At the r2SCAN level, SrYPd₂ (Pm) shows an electronic DOS in a window of about ±0.4 eV centered on the Fermi energy of 0.505 states/eV per atom and a ΔE_mix vs. Cmcm YPd and Cmcm SrPd of 61.65 meV atom⁻¹.
According to r2SCAN+SOC, SrZn₅ (P6/mmm) has an electronic DOS in a window of about ±0.4 eV centered on the Fermi energy of 0.358 states/eV per atom.
According to GAM, a vanadium dopant on a Ti site in TiCu₂Al (Fm-3m) (x_V = 25%) has an electronic DOS in a window of about ±0.4 eV centered on the Fermi energy of 0.562 states/eV per atom, a spin polarisation of the electronic states near the Fermi level of 29.19 % and a largest single-site spin moment (m_max) of 2.014 μ_B.
At the LDA level, WPt₆Zn (P4/mmm) shows an electronic DOS in a window of about ±0.4 eV centered on the Fermi energy of 0.591 states/eV per atom.